Calculated properties

[r²SCAN+rVV10] bare Cu(111), H2 adsorbed on a full inhibitor layer of 3-hexyne (bound by hexyne → C6H9* + ½ H2; 2.7 per nm²), 1.48 nm² cell: shift in the slab cell's dipole moment caused by adsorption (positive end towards vacuum counted as positive) = 0.00 e Å, work function change ΔΦ on adsorption = 0.00 eV, zero-point correction to the adsorption energy, ΔE_ZPE = 0.07 eV, ΔS_ads^harm at 250 °C, 1 bar = -84 J/(mol K)
[r²SCAN+rVV10] amorphous HfO2 with 6.7 OH per nm², (cyclopentadienyl)trimethoxohafnium adsorbed, 1.19 nm² cell (remark: one patch of a glass that a learned potential made): shift in the slab cell's dipole moment caused by adsorption (positive end towards vacuum counted as positive) = 0.21 e Å, zero-point correction to the adsorption energy, ΔE_ZPE = 0.18 eV, ΔS_ads^harm at 250 °C, 1 bar = -324 J/(mol K)
[r²SCAN+rVV10] a-SiO2 with an OH site density of 4.1 sites/nm², bis(cyclopentadienyl)dimethylhafnium adsorbed, supercell area of 1.45 nm² (remark: one patch of a glass that a learned potential made; the slab has a lower form): shift in the slab cell's dipole moment caused by adsorption (positive end towards vacuum counted as positive) = 0.20 e Å, zero-point correction to the adsorption energy, ΔE_ZPE = 0.05 eV, ΔS_ads^harm at 250 °C, 1 bar = -197 J/(mol K)
[r²SCAN+rVV10] (3 NH2 + 1 NH3) per 4 top Al atoms on AlN(0001), MoOF4 adsorbed, supercell area of 1.00 nm² (remark: includes a surface proton's move; the polar slab has an unscreened field): shift in the slab cell's dipole moment caused by adsorption (positive end towards vacuum counted as positive) = -1.33 e Å, zero-point correction to the adsorption energy, ΔE_ZPE = 0.05 eV, ΔS_ads^harm at 250 °C, 1 bar = -201 J/(mol K)
[r²SCAN+rVV10] bare (001) face of TiSi2 in the C54 structure (Strukturbericht notation), ethanol adsorbed, supercell area of 1.57 nm² (remark: the slab has a lower form): shift in the slab cell's dipole moment caused by adsorption (positive end towards vacuum counted as positive) = 0.52 e Å, work function change ΔΦ on adsorption = -0.60 eV, zero-point correction to the adsorption energy, ΔE_ZPE = 0.03 eV, ΔS_ads^harm at 250 °C, 1 bar = -152 J/(mol K)
[r²SCAN+rVV10] Si(100)-(2×1), with one H on each dimer atom, carrying the product of Mo(CO)6 → Mo(CO)5* + CO, H2 adsorbed, supercell area of 1.18 nm²: shift in the slab cell's dipole moment caused by adsorption (positive end towards vacuum counted as positive) = -0.01 e Å, zero-point correction to the adsorption energy, ΔE_ZPE = 0.03 eV, ΔS_ads^harm at 250 °C, 1 bar = -58 J/(mol K)
[r²SCAN+rVV10] amorphous MoO3 with 4.1 OH per nm² (a model of molybdenum's native oxide), tetrakis(tert-butoxo)hafnium adsorbed, 1.46 nm² cell (remark: one patch of a glass that a learned potential made): shift in the slab cell's dipole moment caused by adsorption (positive end towards vacuum counted as positive) = 1.16 e Å, zero-point correction to the adsorption energy, ΔE_ZPE = 0.08 eV, ΔS_ads^harm at 250 °C, 1 bar = -292 J/(mol K)
[r²SCAN+rVV10] disordered RuO2 layer on Ru(0001), with 3.8 OH per nm² (a model of ruthenium's native oxide), TiCl4 adsorbed, supercell area of 1.57 nm² (remark: one patch of a glass that a learned potential made; the reference surface relaxed to a lower form): shift in the slab cell's dipole moment caused by adsorption (positive end towards vacuum counted as positive) = -0.62 e Å, work function change ΔΦ on adsorption = 0.71 eV, zero-point correction to the adsorption energy, ΔE_ZPE = 0.01 eV, ΔS_ads^harm at 250 °C, 1 bar = -176 J/(mol K)
[r²SCAN+rVV10] a-TiO2 with an OH site density of 4.1 sites/nm², bis(2,4-dimethylpentadienyl)ruthenium adsorbed, supercell area of 1.46 nm² (remark: one patch of a glass that a learned potential made): shift in the slab cell's dipole moment caused by adsorption (positive end towards vacuum counted as positive) = 0.60 e Å, zero-point correction to the adsorption energy, ΔE_ZPE = 0.05 eV, ΔS_ads^harm at 250 °C, 1 bar = -188 J/(mol K)
[r²SCAN+rVV10] a-Al2O3 with an OH site density of 7.2 sites/nm², trimethylgallium adsorbed, supercell area of 1.11 nm² (remark: includes a surface proton's move; one patch of a glass that a learned potential made; the slab has a lower form): shift in the slab cell's dipole moment caused by adsorption (positive end towards vacuum counted as positive) = -0.33 e Å, zero-point correction to the adsorption energy, ΔE_ZPE = 0.10 eV, ΔS_ads^harm at 250 °C, 1 bar = -196 J/(mol K)
[r²SCAN+rVV10] O-terminated TiN(111) with 1 ML O on the sites of the next N layer and H on 1/3 of the O atoms, HfCl4 adsorbed, supercell area of 0.93 nm² (remark: includes a surface proton's move): shift in the slab cell's dipole moment caused by adsorption (positive end towards vacuum counted as positive) = -1.03 e Å, work function change ΔΦ on adsorption = 2.00 eV, zero-point correction to the adsorption energy, ΔE_ZPE = -0.01 eV, ΔS_ads^harm at 250 °C, 1 bar = -195 J/(mol K)
[r²SCAN+rVV10] amorphous WO3 with 4.1 OH per nm² (a model of tungsten's native oxide), trichloro(cyclopentadienyl)hafnium adsorbed, 1.46 nm² cell (remark: one patch of a glass that a learned potential made): shift in the slab cell's dipole moment caused by adsorption (positive end towards vacuum counted as positive) = 0.48 e Å, zero-point correction to the adsorption energy, ΔE_ZPE = 0.02 eV, ΔS_ads^harm at 250 °C, 1 bar = -198 J/(mol K)
[r²SCAN+rVV10] clean Mo(110), H2 adsorbed on a full inhibitor layer of acetylacetone (enol) (bound by Hacac → C5H7O2* + ½ H2; 3.3 per nm²), supercell area of 1.54 nm²: shift in the slab cell's dipole moment caused by adsorption (positive end towards vacuum counted as positive) = 0.00 e Å, work function change ΔΦ on adsorption = -0.01 eV, zero-point correction to the adsorption energy, ΔE_ZPE = 0.03 eV, ΔS_ads^harm at 250 °C, 1 bar = -54 J/(mol K)
[r²SCAN+rVV10] clean Ru(0001), H2 adsorbed on a full inhibitor layer of HCOOH (bound by HCOOH → CHO2* + ½ H2; 7.6 per nm²), supercell area of 1.57 nm²: shift in the slab cell's dipole moment caused by adsorption (positive end towards vacuum counted as positive) = 0.01 e Å, work function change ΔΦ on adsorption = -0.02 eV, zero-point correction to the adsorption energy, ΔE_ZPE = 0.16 eV, ΔS_ads^harm at 250 °C, 1 bar = -121 J/(mol K)
[r²SCAN+rVV10] a-Ta2O5 with an OH site density of 4.7 sites/nm², tetrakis(tert-butoxo)hafnium adsorbed, supercell area of 1.27 nm² (remark: crowded by its periodic images; one patch of a glass that a learned potential made; the slab has a lower form): shift in the slab cell's dipole moment caused by adsorption (positive end towards vacuum counted as positive) = 0.03 e Å, zero-point correction to the adsorption energy, ΔE_ZPE = 0.12 eV, ΔS_ads^harm at 250 °C, 1 bar = -272 J/(mol K)
[r²SCAN+rVV10] bare W(110), (benzene)(1,3-cyclohexadiene)ruthenium adsorbed, 1.13 nm² cell (remark: crowded by its periodic images; the adsorbed molecule has a nearly broken bond): shift in the slab cell's dipole moment caused by adsorption (positive end towards vacuum counted as positive) = 0.91 e Å, work function change ΔΦ on adsorption = -1.47 eV, zero-point correction to the adsorption energy, ΔE_ZPE = -0.30 eV, ΔS_ads^harm at 250 °C, 1 bar = -230 J/(mol K)